crystal  space group  theory  electronic density of states near the Fermi level (within about 0.2 eV) [states/eV per atom]
ZnLaPt  P4/nmm, tetragonal  r2SCAN+SOC  0.631
W3Al  Pm-3n  rSCAN  0.391